Simulation summary

Q: What does r²SCAN give for the (11-23) surface of Mg2TiO3 [P31m]?
A: The surface energy is 1.24 J/m².

Task: estimate the r²SCAN result for 3C-silicon carbide.
Answer: lattice thermal conductivity in its best direction at 300 K by the Boltzmann equation in r2SCAN 491.53 W/(m K) and rise in the lattice thermal conductivity in r2SCAN at 300 K with one isotope of each element 16.3 %

Task: estimate the r2SCAN+U result for LiCo4GaO8 [F-43m].
Answer: formation energy -1.56 eV per atom

Q: What does HSE give for CsLa2ZnTe4I [I4/mcm]?
A: The theoretical band gap is 1.54 eV.